Simulation summary

O vacancy near the interface of SiO2 on Si3N4 (model 2), site in the amorphous SiO2 film, 5.4 Å off interface 1, CN = 2 (Si) / HISS (remark: one site in one model; its rebonding leaves an atom further out short of a bond; the same calculation in HSE06 missed its lab check) / (+2/0) charge transition level above the VBM of amorphous Si3N4: 0.80 eV